Simulation summary

| crystal | space group | case | method | harmonic mean of the directional hole effective masses [m0] |
|---|---|---|---|---|
| N2Se2Sr5 | C2/m, #12 | at 6 GPa | r2SCAN | 1.011 |